Simulation summary

compound, case, method, remark, core-level Zr 3d binding-energy shift (relative to the same atom without the defect) [eV]
a-Hf0.5Zr0.5O2-coated a-SiO2, Zr atom (bonded to 6 O at 1.92 to 2.25 Å; 2.2 Å from the defect's centre; 4.7 Å into the amorphous Hf0.5Zr0.5O2 from the other interface) at an O vacancy (charge +2; 5.6 Å into the amorphous Hf0.5Zr0.5O2 from the interface) in a stack, HSE06 ΔSCF, atoms' shifts narrowly missed their lab check; one small model of the interface; includes a wider rearrangement of the stack, 0.51